Calculations on intact adsorbed C2H4 on clean (110) surface of NiAl (θ = 1.08 nm⁻²) with r2SCAN on r2SCAN+rVV10 geometries yield a work function with the adsorbate of 4.30 eV.
With PBEsol, we obtain for In-substituted wurtzite GaN (8.33% cation-site substitution) (zero stress, one Ga44In4N48 special quasirandom structure (SQS)) (remark: not checked against measurements) an electromechanical coupling kt² of 1.7 %.
Calculations on Ge-alloyed polar Pca2₁ ZrO2 with Ge on 6.25% of cation sites ((001) film, +1% epitaxial strain, one Zr30Ge2O64 SQS supercell) with LDA (remark: not checked against measurements) yield a mean static permittivity (at fixed strain) of 27.2, a static permittivity normal to the film (at fixed strain) of 30.1, a mean optical permittivity of 5.44, a static permittivity along the long axis a (at fixed strain) of 21.0, a static permittivity along b (at fixed strain) of 30.3 and a static permittivity along the polar axis c (at fixed strain) of 30.1.
With B2GP-PLYP-D3(BJ)//ωB97X-D3(BJ), we obtain for the gas-phase ion-pair formation e⁻ + AuMe → Au⁻ + CH3⁺ + e⁻ (remark: not checked against measurements) a thermochemical threshold energy at 0 K of 10.27 eV.
Calculations on an In atom (neighbours O at 2.11, 2.16, 2.16, 2.22, 2.26 and 2.28 Å; nearest metal Zn at 2.97 Å; 5.42 Å from the defect) at an O vacancy (charge +1; the missing O was bonded to 1 In and 2 Zn; nearest metals Zn at 1.7 Å, Zn at 2.0 Å, In at 2.4 Å, In at 3.4 Å and Zn at 3.6 Å) in amorphous In-Zn oxide (In:Zn = 1:1) with r2SCAN (remark: not checked against measurements; a learned potential made the glass; the structure isn't a minimum in HSE06; it may ionize in a larger cell; this method's Ga and In couplings were 30 to 70% too small in two measured radicals; the isotropic part lacks core polarization; this form is never the stable one in HSE06) yield an isotropic ¹¹⁵In hyperfine coupling of 54.4 MHz, a principal ¹¹⁵In hyperfine value (smallest in size) of 52.8 MHz, a principal ¹¹⁵In hyperfine value (middle in size) of 52.9 MHz and a principal ¹¹⁵In hyperfine value (largest in size) of 57.6 MHz.
With transition-state theory on r2SCAN+rVV10, we obtain for bis(ethylcyclopentadienyl)ruthenium adsorbed on a full inhibitor layer of 3-hexyne (bound by hexyne → C6H9* + ½ H2; 3.3 per nm²) on clean Mo(110) (surface cell area 1.54 nm²) (remark: not checked against measurements; with estimated vibrations) a Arrhenius activation energy of molecular desorption (250 °C) of 0.70 eV, a log10 of the prefactor of molecular desorption in s⁻¹ (250 °C) of 18.2, a log10 of the rate constant of molecular desorption in s⁻¹ (150 °C) of 9.9, a log10 of the rate constant of molecular desorption in s⁻¹ (250 °C) of 11.5 and a log10 of the rate constant of molecular desorption in s⁻¹ (350 °C) of 12.6.
With RPBE//r2SCAN+rVV10, we obtain for the reaction CoCl2(CO)* + CO(g) → CoCl2(CO)2* at the added Co atom (originally bonded to 3 Co) on Co(0001) (one adatom) (1.31 nm² supercell) (remark: not checked against measurements; a state may be metastable) a reaction energy of the ligand's uptake of -0.87 eV.
With r2SCAN+rVV10, we obtain for wurtzite-type Al0.67Sc0.33N substituted with calcium on 12.5% of the cation sites and compensating nitrogen vacancies on 4.17% of the nitrogen sites (zero stress, one Al26Sc16Ca6N46 special quasirandom structure (SQS)) a volume per cation site of 24.27 Å³, a c/a ratio of 1.448 and a mean internal parameter u of 0.4234.
With r2SCAN+rVV10, we obtain for P42/nmc tetragonal Hf0.5Zr0.5O2 containing 6.25% germanium on the metal sites (-2% biaxial strain relative to the polar phase's (001) plane, lowest-energy orientation for this phase, one Hf15Zr15Ge2O64 SQS cell) (remark: this method missed its lab check) an energy relative to the polar Pca21 film of 1.4 meV per formula unit.
Calculations on gaseous AlMe(NHtBu) (name: (tert-butylamido)(methyl)aluminium) with ωB97M-V//ωB97X-D3(BJ) yield a change in the cation's energy on relaxing from the neutral's geometry of -1.20 eV and a change in the anion's energy on relaxing from the neutral's geometry of -0.31 eV.
Calculations on an ordered monolayer of the thiol C12H23F3S (R-SH → RS* + ½ H2, R = 12,12,12-trifluorododecyl) on bare Cu(100) (3.16 molecules per nm², 1 per cell) with BEEF-vdW on rev-vdW-DF2 geometries (remark: this kind of calculation missed its lab check; without the metal adatoms that real thiolates bind; such changes were mostly too negative) yield a change in work function on coating of -0.58 eV.
With RPBE, we obtain for Al on Ni's site at the 1/2⟨110⟩ edge dislocation in Ni [Fm-3m] (Burgers vector 1/2⟨110⟩, line along ⟨112⟩, glide plane (111), one defect per 8.7 Å of line) a distance from Al to its nearest atom (at the core) of 2.44 Å, a Löwdin charge of Al (at the core) of -0.88 e, a Hirshfeld moment of Al (at the core) of 0.06 μB, a distance of its best site from the core's centre of 1.9 Å and an excess Voronoi volume of its best site in the clean core of 5.5 %.
With r2SCAN with HSE06 band edges + a polaron self-interaction correction, we obtain for a Si_i center in B-tantalum(V) oxide (remark: a lower state may be missing; an unsure finite-size correction) a zero phonon line (hole capture at charge +3) of 3.75 eV, a relaxation energy (hole capture at charge +3) of 0.97 eV, a mean phonon energy (hole capture at charge +3) of 79 meV, a lower bound on the Huang Rhys factor (hole capture at charge +3) of 12.2, a classical barrier to nonradiative capture (hole capture at charge +3) of 2.00 eV and an emission width at 300 K (hole capture at charge +3) of 0.68 eV.
Calculations on a Ge_Al center in zinc blende aluminium phosphide [F-43m, No. 216] with HSE06 (remark: a lower state may be missing; a further charge may be stable; this method missed its lab check) yield a highest stable charge of 1 e and a lowest stable charge of 0.00 e.
Calculations on Ti3AlN [Pm-3m, No. 221] (crystal structure from r2SCAN) with r2SCAN (remark: the lattice has imaginary phonons at 295 K in one or more functionals) yield a mean Fermi velocity of 2.01 ×10⁵ m/s.
With HISS, we obtain for hydrogen interstitial defect in a-In-Zn-O, In/Zn = 1/3 (remark: a learned potential made the glass; not checked against measurements; in r2SCAN it would probably ionise first at some sites; a larger cell would probably lower r2SCAN's barrier at some sites) a standard deviation over sites of the lowest single-hop barrier (charge -1, H moves among the metals) of 0.43 eV.
Calculations on gaseous HfCl(OH)3 (name: chlorotrihydroxohafnium) with binary-encounter-Bethe (BEB) theory on Hartree-Fock orbitals with an ωB97M-V threshold (remark: not checked against measurements; Hartree-Fock's electronic state may differ from DFT's) yield a peak total electron-impact ionization cross section of 12.1 Å² and an electron energy at the peak of the ionization cross section of 84 eV.
Calculations on a slab model of the monoclinic HfO2 (110) surface (P21/c, free-standing, 8 cation layers) (38 Å² surface cell, 3 HF added to each of the top and bottom faces) with r2SCAN+rVV10 (remark: not checked against measurements) yield a spacing between cation layers 1 and 2 (counted from the surface, mean of both faces) of 1.567 Å, a spacing between cation layers 2 and 3 (counted from the surface, mean of both faces) of 2.057 Å, a spacing between cation layers 3 and 4 (counted from the surface, mean of both faces) of 1.540 Å and a spacing between cation layers 4 and 5 (counted from the surface, mean of both faces) of 2.079 Å.
With PBEsol, we obtain for polar orthorhombic (Pca21) ZrO2 with In on 6.25% of the cation sites and compensating vacancies on 1.56% of the O sites ((111) film, -2% epitaxial strain, one Zr30In2O63 SQS supercell) (remark: not checked against measurements) a mean static permittivity (at fixed strain) of 25.2, a static permittivity normal to the film (at fixed strain) of 26.4, a mean optical permittivity of 5.46, a static permittivity along the long axis a (at fixed strain) of 21.1, a static permittivity along b (at fixed strain) of 26.2 and a static permittivity along the polar axis c (at fixed strain) of 28.4.
With optB88-vdW//rev-vdW-DF2, we obtain for CH3Br adsorbate on Al-terminated γ-TiAl (110) (remark: the same calculation in rev-vdW-DF2 missed its lab check) an adsorption energy (negative if bound) of -0.41 eV and a formation energy (against CH4(g), HBr(g) and H2(g)) of 0.32 eV.
With r2SCAN+rVV10//rev-vdW-DF2, we obtain for the reaction SiF2I2* → SiF2I* + I* on Ni/Si-terminated NiSi(111) (remark: the same calculation in rev-vdW-DF2 missed its lab check) an activation barrier from the adsorbed reactant of 0.31 eV and an energy of the transition state relative to the gas-phase reactant of -0.32 eV.
Calculations on ZrO2:Mn (3.12 cat%) in the monoclinic P21/c phase with compensating V_O on 1.56% of sites (zero stress, one Zr31MnO63 special quasirandom structure (SQS)) with PBEsol (remark: not checked against measurements) yield a shortest edge of the pseudocubic cell of 5.134 Å, a middle edge of the pseudocubic cell of 5.197 Å and a longest edge of the pseudocubic cell of 5.303 Å.
With HSE06 on r2SCAN geometries, we obtain for slip by 1/3[1-100] on (0001) in GaN [P63mc] (in the glide set, with 10×10²⁰ free electrons per cm³) (remark: not checked against measurements) a unstable stacking fault energy (relaxed only along the normal) of 1905 mJ/m² and a fault energy after the whole slip (relaxed only along the normal) of 52.3 mJ/m².
Calculations on the V_In-W_In complex in IGZO [P2/m, No. 10] (Ga and Zn ordered in rows, charge +2, spin 1, on the In site with 6 O at a mean 2.19 Å and the In site with 6 O at a mean 2.19 Å, about C2 symmetry, nucleus: O with 1 Zn at 2.04 Å and 2 In at 2.20 to 2.22 Å, with the most spin, mean of 2 alike) with DD-PBE0 on HSE06 geometries yield an isotropic ¹⁷O hyperfine coupling a of -23.7 MHz, an axial ¹⁷O hyperfine coupling b (A∥ = a + 2b) of -65.2 MHz, a quadrupole coupling eQVzz/h of ¹⁷O of -14.3 MHz and a net spin on the atom (in its Voronoi cell) of 0.909 electrons.